Simulation summary

InScO3 (space group R3c) | PBE | θ_D from the mean sound velocity: 505.2 K